1. LuSi (Cmcm), Lu on Si's site paired with interstitial Si, lowest such form found: PBEsol + dilute-defect thermodynamics with r²SCAN vibrations (remark: not checked against measurements) base-10 logarithm of the equilibrium number of defects per lattice site at 400 °C in the stoichiometric compound -45.5, log10 of the equilibrium defect site fraction (per lattice site) at 400 °C, 0.2 at.% Lu excess -31.6, log10 of the equilibrium defect site fraction (per lattice site) at 400 °C, 0.2 at.% Si excess -52.8
2. gas-phase dissociation GeCp(OH)⁻ (rearranged) → Ge(OH) + Cp⁻: ωB97M-V//ωB97X-D3(BJ) (remark: not checked against measurements) dissociation energy D_0 1.26 eV
3. amorphous InGaZnO4 with 6.9 OH per nm², Mo(CO)6 adsorbed, 1.16 nm² cell, gas at 10 Pa: transition-state theory on rev-vdW-DF2//r²SCAN+rVV10 (remark: not checked against measurements; one patch of a glass that a learned potential made; the slab has a lower form) log10 of the equilibrium site occupancy (fraction of sites) by the intact molecule at 250 °C, neglecting reactions -8.0
4. ZrO₂, tetragonal, S.G. P42/nmc, cation sites 6.25% Al and 6.25% V, fully relaxed, single Zr₂₈Al₂V₂O₆₄ SQS: r²SCAN+rVV10 (remark: this method missed its lab check; the tetragonal cell is distorted, and is tetragonal only on average) average clamped static dielectric constant 30.7, ε_min^S (static, smallest principal value) 19.7, ε_2^S (static, ε_1^S ≤ ε_2^S ≤ ε_3^S, principal values) 34.7, ε_max^S (static, largest principal value) 37.6